transition-state theory on rev-vdW-DF2//r²SCAN+rVV10 gives the reaction C4H9S* → C4H9* + S* at a full inhibitor layer of butanethiol (bound by BuSH → C4H9S* + ½ H2; 5.4 per nm²) on bare Pt(111) (1.67 nm² cell) (remark: r2SCAN+rVV10 missed its lab check on layers' densities and losses; the reference surface relaxed to a lower form; with estimated vibrations) an Arrhenius activation energy of the forward reaction at 250 °C of 0.69 eV, a log10 of the forward rate constant in s⁻¹ at 250 °C of 6.3 and a log10 of forward reaction events per site per second at 250 °C, disregarding the reverse reaction of 6.3.

transition-state theory on HSE06-D3(BJ)//r²SCAN+rVV10 gives the reaction O-[C10H23Si]* + MoCl5 → O-MoCl4* + [C10H23Si]Cl at a full inhibitor layer of (dimethylamino)dimethyl(octyl)silane (bound by SiMe2(nOct)(NMe2) + H* → SiC10H23* + C2H7N; 2.8 per nm²) on amorphous SiO2 with 4.1 OH per nm² (1.45 nm² cell, gas at 10 Pa) (remark: not checked against measurements; one patch of a glass that a learned potential made; the slab has a lower form; with estimated vibrations) a log10 of net reaction events per site per second at 250 °C, disregarding competing reactions of -17.5, a log10 of net reaction events per site per second at 400 °C, disregarding competing reactions of -13.7 and a log10 of net reaction events per site per second at 550 °C, disregarding competing reactions of -11.3.

rev-vdW-DF2//r²SCAN+rVV10 gives H2O adsorbed on a full inhibitor layer of iodoethane (bound by EtI → C2H5* + I*; 1.7 per nm²) on amorphous HfO2 with 6.7 OH per nm² (1.19 nm² cell) (remark: r2SCAN+rVV10 missed its lab check on layers' densities and losses; one patch of a glass that a learned potential made) an E_ads of the molecule (negative = bound) of -0.67 eV.

optB88-vdW//r²SCAN+rVV10 predicts that the reaction [C2H4S2]H* + Ru(EtCp)2 → [C2H4S2]Ru(EtCp)* + EtCpH (Ru(EtCp)2 = bis(ethylcyclopentadienyl)ruthenium) at a full inhibitor layer of 1,2-ethanedithiol (bound by ethanedithiol + NH2* → C2H5S2* + NH3; 3.4 per nm²) on amorphous Si3N4 surface with 4.3 NH2 nm⁻² and 4.3 NH nm⁻² (1.16 nm² of surface per supercell) (remark: not checked against measurements; its edge-sharing tetrahedra may be unusually reactive; one patch of a glass that a learned potential made; the reference layer relaxed to a lower form; the slab has a lower form) has an energy of the transition state with respect to the separated reactants of 0.61 eV, a final-state energy with products adsorbed, relative to reactants at infinite separation of -0.42 eV and an overall reaction energy, separated reactants to separated products of 0.28 eV.

transition-state theory on optB88-vdW//r²SCAN+rVV10 predicts that the reaction O-H* + Ru(cymene)(chd) → O-Ru(chd)(cymene·H)* (Ru(cymene)(chd) = (1,3-cyclohexadiene)(p-cymene)ruthenium) on TiN(111), with a full layer of O in the places of the next N, and H on one O in three (0.93 nm² cell, gas at 10 Pa) (remark: r2SCAN+rVV10 missed its lab check on sticking probabilities; crowded by its periodic images; from a constrained structure, not a true saddle; with estimated vibrations) has a log10(k/s⁻¹) from the adsorbed state at 250 °C of 2.9.

HSE06-D3(BJ)//r²SCAN+rVV10 gives the reaction [C4H9S]* + MoO2Cl2 → Cl* + [C4H9S]MoO2Cl at a full inhibitor layer of butanethiol (bound by BuSH + NH2* → C4H9S* + NH3; 3.4 per nm²), less one molecule per cell, on Si(100)-(2×1) surface with one NH2 and one H per dimer and all NH2 groups aligned on one side of the row (1.18 nm² of surface per supercell) (remark: not checked against measurements) an energy of the transition state with respect to the separated reactants of -0.09 eV, an activation energy from the adsorbed state of 1.24 eV, a final-state energy with products adsorbed, relative to reactants at infinite separation of -0.95 eV and an overall reaction energy, separated reactants to separated products of 0.27 eV.

optB88-vdW//r²SCAN+rVV10 predicts that the reaction O-H* + MoO2(acac)2 → O-MoO2(acac)* + Hacac (MoO2(acac)2 = bis(acetylacetonato)dioxomolybdenum) at a full inhibitor layer of (dimethylamino)trimethylsilane (bound by SiMe3(NMe2) + H* → SiC3H9* + C2H7N; 2.7 per nm²), less one molecule per cell, on amorphous Al2O3 with 7.2 OH per nm² (1.11 nm² cell) (remark: not checked against measurements; crowded by its periodic images; one patch of a glass that a learned potential made; the slab has a lower form) has an activation energy from the adsorbed state of 0.93 eV.

r²SCAN+rVV10 gives the reaction Ru(PhEt)* + H2 → RuH(PhEt)* + H* (with that H on an atom that held the fragment) on amorphous WO3 with 4.1 OH per nm² (a model of tungsten's native oxide), carrying the product of Ru(PhEt)(Et-chd) → Ru(PhEt)* + Et-chd (1.46 nm² cell) (remark: one patch of a glass that a learned potential made; the precursor's own reaction is doubtful) a d_H-O (new bond, product state) of 1.01 angstrom and a d_Ru-H (new bond, product state) of 1.62 angstrom.